DFT results

compound, case, theory, remark, result
gas-phase dissociative electron attachment e⁻ + Mg(NH2)(OiPr) → Mg(NH2) + OiPr⁻, -, PBE0-D3(BJ)//ωB97X-D3(BJ), not checked against measurements, thermochemical threshold energy at 0 K 2.26 eV
the gas-phase dissociation SbOF2 → SbF2 + O, -, ωB97M-V//ωB97X-D3(BJ), not checked against measurements, bond dissociation energy at 0 K 3.16 eV
bare ruthenium(0001), "reaction Ru(chd)(CO)3 → Ru(chd)(CO)2* + CO* (Ru(chd)(CO)3 = tricarbonyl(1,3-cyclohexadiene)ruthenium) at a full inhibitor layer of butanal (bound by butanal → C4H7O* + ½ H2; 3.8 per nm²), less one molecule per cell,, 1.57 nm² cell, gas at 10 Pa", transition-state theory on r2SCAN+rVV10, "not checked against measurements; from a constrained structure, not a true saddle; the inhibitors move aside, over an unknown barrier; the rate leaves out the wait in a deeper state, so may be far too fast; the top may be a constrained point on the way into the layer; with estimated vibrations", "log10 of the net rate per site in s⁻¹, ignoring competing reactions (150 °C) -0.7; log10 of the net rate per site in s⁻¹, ignoring competing reactions (250 °C) -1.3; log10 of the net rate per site in s⁻¹, ignoring competing reactions (350 °C) -1.6"
gaseous Cu(acac)(N2), name: (acetylacetonato)(dinitrogen)copper, ωB97M-V//ωB97X-D3(BJ), not checked against measurements; the ion is at best metastable, adiabatic electron affinity -0.21 eV; anion vertical detachment energy 0.40 eV